Computed values

[DFT (r2SCAN)] PbSnTeO6 (#163): formation enthalpy = -1.43 eV per atom
[DFT (r2SCAN)] Sc3MoB7 (#63): formation enthalpy = -0.78 eV per atom
[r2SCAN+rVV10] AgCuGe2Te4 (#42): formation enthalpy = 0.00 eV per atom
[r2SCAN+rVV10] AgZnGaSe3 (Cm): formation enthalpy = -0.60 eV per atom
[r2SCAN+rVV10] TbDyAg2Te4 (Cmm2): formation enthalpy = -1.08 eV per atom
[r2SCAN+rVV10] C3H12BiCl3N6S3 (#9): formation enthalpy = -0.42 eV per atom
[DFT (r2SCAN)] SrGaF5 (#19): formation enthalpy = -3.50 eV per atom
[DFT (r2SCAN)] LaPd4Al (#65): formation enthalpy = -0.88 eV per atom